Calculated properties

PBEsol gives a (100) slab of PtPd2Ag6 intermetallic (space group C2/m) (12.7 Å film) a WF of 4.5 eV.
r2SCAN+rVV10 predicts that the CoTiGeSi (100) surface (space group Pmn2_1) (5.7 Å film) has a density of states within about 0.2 eV of the Fermi energy of 0.697 states/eV per atom.
LDA gives the V_P^{0} defect (site 6 of 7) in Al6BP7 (space group R3m) (42-atom cell) (remark: doubtful: the moment doesn't fit the electron count, so bands are partly filled on this k-mesh) a net spin magnetisation per cell of 0.833 μB and a maximum atom-resolved spin moment of 0.358 μB.
r²SCAN gives a (100) slab of Y2RhSn intermetallic (space group P2_1/m) (17.4 Å film) an E_surf of 1.1 J m⁻².
LDA gives a (001) film of VPd (about 12 Å thick, with Co for the outermost Pd) a calculated bandgap of 0.0 eV.
HSE06 predicts that a (11-20) slab of CaScPt2Ga2 intermetallic (space group P-3m1) (4.4 Å film) (remark: doubtful: it includes the strain energy of another functional's geometry) has an E_surf of 1.3 J m⁻².
LDA predicts that a (111) slab of rubidium rhenium iodide Rb2ReI6 (space group Fm-3m) (19.4 Å film) (remark: not the ground state; doubtful: it includes the strain energy of another functional's geometry) has an E_surf of 0.1 J m⁻².
rMGGAC gives the Si_Ag^{0} defect in barium magnesium silver silicide BaMg2AgSi (space group I4mm) (25-atom cell) a density of states within about 0.4 eV of the Fermi energy of 0.344 states/eV per atom.
HSE06 gives the Sb_Sn defect in a sheet of stannic oxide (1 in 12) a calculated largest spacing between adjacent energy levels near the Fermi level of 3.551 eV, a net spin magnetisation per cell of 1 μB and a maximum atom-resolved spin moment of 0.098 μB.
PBEsol predicts that the V_Sn^{0} defect (7-fold site) in Zr2Ni3Sn2 intermetallic (space group R3m) (28-atom cell) has a density of states within about 0.4 eV of the Fermi energy of 0.514 states/eV per atom.
r²SCAN gives CdCu2GeSTe3 (space group Cm) an E_form of -0.3 eV/atom.
PET-OMAD-S (machine-learned potential) gives the Ge_Al defect in ScNiAl intermetallic (space group P31m) (1 in 9) an energy of substitution of -0.6 eV.
HSE06 gives the In_i^{0} defect in molybdenum zinc indium fluoride MoZnInF6 (space group P312) (27-atom cell) (remark: doubtful) a net spin magnetisation per cell of 8 μB.
PBEsol predicts that Ga4BNP4 (space group Cm) has a calculated direct gap E_g,dir of 0.695 eV.
N12 gives the Br_I defect in thorium lead iodide ThPbI6 (space group P-31c) (1 in 24) a calculated largest spacing between adjacent energy levels near the Fermi level of 2.469 eV and a calculated E_gap (HOMO-LUMO) of 2.469 eV.
PBEsol predicts that the calcium hafnium nitride CaHfN2 (space group R-3m) has a bulk modulus B_0 of 183 GPa.
r2SCAN0 predicts that TiSi2C3 (space group P3m1) has a calculated largest spacing between adjacent energy levels near the Fermi level of 2.759 eV and a calculated E_gap (HOMO-LUMO) of 2.759 eV.
r²SCAN predicts that Au6CuIn3 intermetallic (space group R-3) has a density of states within about 0.4 eV of the Fermi energy of 0.297 states/eV per atom.
HSE06 predicts that the (100) surface of Ca2MoN3 (space group P-1) (9.8 Å film) has a valence band maximum below the vacuum level of 3.0 eV.
r²SCAN gives a vanadium atom occupying a zirconium lattice site (site 1 of 2) in Zr2Hf3Se6Te4 (space group P3m1) (1 in 6) (remark: doubtful: it includes the strain energy of another functional's geometry) an energy of substitution of 2.2 eV.
r2SCAN+rVV10 gives a (010) slab of Co2Pt6Ni intermetallic (space group Fmmm) (11.2 Å film) (remark: doubtful: it includes the strain energy of another functional's geometry) an E_surf of 2.1 J m⁻².
SevenNet-l3i5 (machine-learned potential) gives Hg2ZnS3 (space group Cmc21) an E_form of -0.4 eV/atom.
r2SCAN+SOC gives the V_La^{0} defect (next to 8 La and 4 Mg) in MgLa2Y intermetallic (space group P4mm) (32-atom cell, from the pure elements) (remark: doubtful: it includes the strain energy of another functional's geometry) an energy of formation of 1.4 eV.
PBEsol predicts that the copper diphosphide (001) surface (space group P2_1/c) (13.7 Å film) has a valence band maximum below the vacuum level of 5.3 eV.
WC predicts that a (111)-oriented film of titanium telluride Ti3Te (about 7 Å thick) has a WF of 3.9 eV.
r2SCAN+D3(BJ) predicts that a (10-10) slab of Hf5In intermetallic (space group P-62m) (9.4 Å film) has a density of states within about 0.2 eV of the Fermi energy of 1.078 states/eV per atom.
TASK gives the CdAg2SiSeTe3 (010) surface (space group Cm) (8.8 Å film) an electron affinity of 3.7 eV.
PET-OMAD-S (machine-learned potential) gives a (100) slab of MgCu5 intermetallic (space group C2/m) (3.9 Å film) an E_surf of 1.9 J m⁻².
TASK gives Pb substituting for Ti in Ti2AlN (space group P63/mmc) (6.25% Pb) a density of states within about 0.4 eV of the Fermi energy of 0.394 states/eV per atom.
PBEsol predicts that a (100) slab of rubidium silver vanadium selenide Rb2AgVSe4 (space group Fddd) (4.4 Å film) has a maximum atom-resolved spin moment of 2.270 μB.
r²SCAN gives the V_K^{0} defect in rubidium potassium hydride Rb3KH4 (space group Pm-3m) (32-atom cell) a mean outward displacement of first-shell atoms from the defect site of 0.304 Å and a displacement d_max of the most displaced host atom of 0.304 Å.
BLYP gives the cesium manganese bromide Cs2MnBr6 (space group Fm-3m) a calculated bandgap of 0.7 eV.